Simulation summary

At the r²SCAN level, a (010)-oriented SnBeAsP surface in Cc (outermost layer As, subsurface Sn) shows an outer atoms move out from slab middle (As) of 0.10 Å.
According to r²SCAN+rVV10 with HSE06 band edges, Se on Bi's site in orthorhombic BiSbSe3 in Pnma (in the growth that favours it most) has a formation energy with Fermi level at valence band top (charge +1) of 0.18 eV, a formation energy with Fermi level at valence band top (charge 0) of 1.00 eV and a formation energy with Fermi level at valence band top (charge -1) of 1.26 eV.
At the r²SCAN level, the (111) surface of ScRhAu2 in P4/mmm (ending in ScRhAu2 over ScRhAu2) shows a work function of 4.74 eV.
According to r²SCAN with HSE06 band edges, lithium incorporated on the strontium sublattice (LiSr) in Al3Sr3Ge2SbO14 in P321 (in the growth that favours it most) (remark: further charges may be stable) has a formation energy with Fermi level at valence band top (charge 0) of 2.28 eV and a formation energy with Fermi level at valence band top (charge -1) of 3.99 eV.
At the r²SCAN level, a self-localized hole in Li2Rb2SiO4 in P-1 shows a trapping energy of 0.89 eV, a level above valence band of 2.26 eV and a distortion energy of 1.37 eV.
At the r²SCAN level, a defect pair of lanthanum incorporated on the calcium sublattice and yttrium incorporated on the calcium sublattice (LaCa–YCa) in CaF2 in Fm-3m shows a transition level above valence band (+2/+1) of 6.67 eV.
At the r²SCAN+rVV10 level, a (101)-oriented CuAgPSe4 surface in I-4 (outermost layer a half layer of Se, subsurface Ag and, on the other side, outermost layer a half layer of Se, subsurface Se and Cu) shows a mean surface energy of 0.35 J/m² and a mean tensile surface stress averaged over directions of 0.0 N/m.
According to r²SCAN with HSE06 band edges, As on S's site in Na3AsS3 in P213 (in the growth that favours it most) has a formation energy with Fermi level in mid gap of 1.42 eV.
At the r²SCAN with HSE06 band edges level, chromium incorporated on the yttrium sublattice (CrY) in NaYPO4F in C2/m (remark: further charges may be stable) shows a unpaired electrons (charge +1) of 2, a unpaired electrons (charge 0) of 3, a unpaired electrons (charge -1) of 4, a unpaired electrons (charge -2) of 5 and a unpaired electrons (charge -3) of 4.
According to r²SCAN+rVV10, the (31-2) surface of In4Se3S2 in C2/m (ending in S over In4Se3) has a work function of 4.40 eV.
According to HSE06, a defect pair of oxygen incorporated on the sulfur sublattice and a missing molybdenum atom (OS–VMo) in 2H-MoS2 has a binding energy (positive if they attract) (Fermi level at the valence band's top) of 0.49 eV, a binding energy (positive if they attract) (Fermi level at mid-gap) of 0.49 eV and a binding energy (positive if they attract) (between neutral defects) of 0.49 eV.
At the HSE06 level, a (101)-oriented stannite ZnCu2SiTe4 surface in I-42m (outermost layer a half layer of Zn, subsurface Te, from the bulk band edges) shows an electron affinity of 4.19 eV.
At the r²SCAN level, the (010) surface of arsenopyrite-type RuSbTe in P21/c (ending in SbTe over 2 Ru) shows a filled surface states above valence top of 0.27 eV, an empty surface states below conduction bottom of 0.19 eV and a tensile surface stress averaged over directions of 0.2 N/m.
At the r²SCAN with HSE06 band edges level, O vacancy in Ca11Al14O32 in C2 (site 4c at 0.22 0.3 0.63, in the growth that favours it most) (remark: further charges may be stable) shows a formation energy with Fermi level at valence band top (charge +2) of -5.31 eV, a formation energy with Fermi level at valence band top (charge +1) of -2.85 eV and a formation energy with Fermi level at valence band top (charge 0) of 0.40 eV.
According to r²SCAN, a (11-20)-oriented FeZr6Te2 surface in P-62m (outermost layer 2 Zr, subsurface FeTe2 and, on the other side, outermost layer Zr, subsurface 2 Zr) has a mean surface energy of 1.30 J/m² and a mean tensile surface stress averaged over directions of 0.6 N/m.
At the r²SCAN+rVV10 level, a (100)-oriented BaSe3 surface in P-421m (outermost layer Se, subsurface BaSe) shows an outer atoms move out from slab middle (Se) of 0.05 Å.